Computed values

Crystal	Space group	Method	Formation enthalpy [eV per atom]	lab value
gallium orthoarsenate	C222_1	DFT-LDA	-1.65	GaAsO4 (P3121): formation enthalpy -240.6 kcal/mol (298 K)